{"compound": "Ti6RuTeSe", "space_group": "#190", "method": "PET-OMat-S (machine-learned potential)", "transverse wave speed cT in a polycrystalline solid [km s⁻¹]": 2.744, "elastic Debye temperature θD [K]": 355.4}
{"compound": "ZrRhPdAg", "space_group": "#47", "system": "same cell size and shape as ZrRhPdCu", "method": "r²SCAN", "transverse wave speed cT in a polycrystalline solid [km s⁻¹]": 3.065, "elastic Debye temperature θD [K]": 413.3}
{"compound": "Cs2KRbSe6", "space_group": "Cm", "method": "PBEsol", "transverse wave speed cT in a polycrystalline solid [km s⁻¹]": 1.400, "elastic Debye temperature θD [K]": 144.1}
{"compound": "KNiSbBr2Cl4", "space_group": "#5", "method": "PBEsol", "transverse wave speed cT in a polycrystalline solid [km s⁻¹]": 1.017, "elastic Debye temperature θD [K]": 111.1}
{"compound": "GdAg2In", "space_group": "#221", "method": "PET-OMat-S (machine-learned potential)", "transverse wave speed cT in a polycrystalline solid [km s⁻¹]": 1.291, "elastic Debye temperature θD [K]": 153.5}
{"compound": "LaY2In3Se6", "space_group": "#15", "method": "PET-OMat-S (machine-learned potential)", "transverse wave speed cT in a polycrystalline solid [km s⁻¹]": 1.945, "elastic Debye temperature θD [K]": 207.1}
{"compound": "MoMnGaC", "space_group": "#164", "method": "PBEsol", "transverse wave speed cT in a polycrystalline solid [km s⁻¹]": 3.529, "elastic Debye temperature θD [K]": 512.0}
{"compound": "MgMnSi", "space_group": "#129", "method": "r²SCAN", "transverse wave speed cT in a polycrystalline solid [km s⁻¹]": 3.891, "elastic Debye temperature θD [K]": 510.0}
{"compound": "NaBiTi2O6", "space_group": "#15", "method": "PBEsol", "transverse wave speed cT in a polycrystalline solid [km s⁻¹]": 2.196, "elastic Debye temperature θD [K]": 294.6}
{"compound": "ZrFePd2", "space_group": "#139", "method": "HSE06", "transverse wave speed cT in a polycrystalline solid [km s⁻¹]": 2.501, "elastic Debye temperature θD [K]": 330.9}
{"compound": "In4Ga2P3As3", "space_group": "#115", "method": "r²SCAN", "transverse wave speed cT in a polycrystalline solid [km s⁻¹]": 2.695, "elastic Debye temperature θD [K]": 304.8}
{"compound": "Fe4ZnGaN2", "space_group": "#187", "method": "r²SCAN", "transverse wave speed cT in a polycrystalline solid [km s⁻¹]": 3.227, "elastic Debye temperature θD [K]": 484.2}
{"compound": "Ni3Fe", "space_group": "#139", "experiment": "Ni3Fe (phase not stated): Debye temperature = 400 K (calorimetric, approximate value, specific heat)", "method": "PBEsol", "transverse wave speed cT in a polycrystalline solid [km s⁻¹]": 3.434, "elastic Debye temperature θD [K]": 519.6}
{"compound": "Pt4Mn3Fe", "space_group": "#139", "system": "same cell size and shape as Ni4Mn3Fe", "method": "PBEsol", "transverse wave speed cT in a polycrystalline solid [km s⁻¹]": 3.041, "elastic Debye temperature θD [K]": 450.6}
{"compound": "BaCuTeO6", "space_group": "P-31m", "method": "MACE-MPA-0 (machine-learned potential)", "transverse wave speed cT in a polycrystalline solid [km s⁻¹]": 1.676, "elastic Debye temperature θD [K]": 222.7}
{"compound": "In4AlP4Sb", "space_group": "#44", "method": "r²SCAN", "transverse wave speed cT in a polycrystalline solid [km s⁻¹]": 2.674, "elastic Debye temperature θD [K]": 298.9}